Simulation summary

Crystal  Symmetry  Case  Functional  Remark  Result  observed
Ti$_2$O$_3$ (titanium(III) oxide)  Cc  -  r²SCAN+U  -  calculated density 4.22 g/cm^3; energy relative to competing phases 65 meV per atom  Ti2O3 (R-3c): density = 4.53 g/cm³ (298 K)
Sn$_8$W$_8$O$_{33}$  P1  -  r²SCAN+U  the crystal is unstable  decomposition energy per O$_2$ released 3.69 eV per molecule  -
Cs$_4$Cu$_2$Mg$_2$Ga$_2$Se$_5$S$_3$  C2  -  HSEsol  -  ΔE$_f$ -1.10 eV atom⁻¹  -
RbY3F10  Fm-3m  (111) surface  DFT-r2SCAN  -  IP 8.73 eV  -